| Compound | System | Functional | Bond distance of the new H-Cu bond in the final state [Å] |
|---|---|---|---|
| Cu2O(100) with 5.6 bridging OH per nm² (a model of copper's native oxide) | reaction C6H11O* + H2 → C6H12O + H* at a full inhibitor layer of 3-hexyne (bound by hexyne + H* → C6H11*; 2.8 per nm²), 1.43 nm² cell | r2SCAN+rVV10 | 1.57 |